According to transition-state theory on ωB97M-V//PBE0-D3(BJ), the gas-phase reaction GaMe2(NiPr2) → GaHMe2 + iPrN=CMe2 (remark: not checked against measurements) has a log10 of the high-pressure rate constant in s⁻¹ (200 °C) of -2.2, a log10 of the high-pressure rate constant in s⁻¹ (300 °C) of 0.5 and a log10 of the high-pressure rate constant in s⁻¹ (400 °C) of 2.5.